Formula & Symmetry & Case & Functional & Remark & Result \\
\hline
ScAl(BO3)2 & R-3 & - & r2SCAN+rVV10 & - & density 3.56 g/cm³; energy above competing phases -3 meV/atom; cohesive energy 6.91 eV/atom \\
Ni$_{8}$Si$_{2}$P & C2/m, no. 12 & (11$\bar{1}$) surface plane, NSP calculation & r²SCAN & - & work function 4.65 eV \\
Ra$_{5}$Nb$_{4}$O$_{15}$ & P$\bar{3}$m1, no. 164 & (10$\bar{1}$0) surface plane & r²SCAN & - & surface energy 0.79 J/m² \\
bilayer manganite Sr$_{2}$NdMn$_{2}$O$_{7}$ & - & - & r²SCAN & 4f moments left out; the magnetic order is undecided & largest atomic moment 2.93 μB; magnetisation 0.55 T; size of the spin polarisation at Fermi level 100 %; lead of parallel spins over the best other order 4 meV per magnetic atom \\
CaFNaO$_{10}$Si$_4$Sr(010) surface & P-1, #2 & - & r²SCAN & - & surface energy 0.99 J/m² \\
Hf$_{2}$Zr$_{2}$Al$_{3}$ & P6/mmm, no. 191 & - & r²SCAN & - & shear modulus 96 GPa; Young's modulus 227 GPa \\
spinel CdFe2O4 & Fd-3m & - & r2SCAN+U+rVV10 & - & volume 11.8 Å³ per atom \\
Ag$_{2}$CdSiSe$_{2}$S$_{2}$ & Pc, no. 7 & (010) surface plane & r²SCAN & - & ionization potential 5.79 eV \\
ZrTiAl & P6$_{3}$/mmc, no. 194 & - & r²SCAN & - & net magnetic moment 0.26 μB per atom \\
CuSbS$_{3}$ & P2$_{1}$/c, no. 14 & - & HSE & - & formation energy -0.18 eV per atom \\
AgCu3In4Te8 & P1 & - & r2SCAN+rVV10 & - & net magnetic moment 0.00 μB per atom \\
layered perovskite Rb$_{2}$NiF$_{4}$ & - & - & r²SCAN & - & volume 16.4 Å³ per atom \\
V$_{3}$Al$_{2}$C & P4$_{1}$32, no. 213 & (100) surface plane & r²SCAN & - & surface energy 2.72 J/m² \\
Mg6TiO8 & Fm-3m & - & r2SCAN+rVV10 & - & calculated band gap 4.13 eV \\
magnesium germanium diarsenide (MgGeAs$_{2}$) & I$\bar{4}$2d, no. 122 & - & DD-RSH-CAM with spin-orbit coupling & - & calculated band gap 1.69 eV \\
TmRuSn2 & Cmcm & - & r²SCAN & - & density 9.96 g/cm³; energy above competing phases 1 meV/atom; states at Fermi level 0.36 per eV per atom \\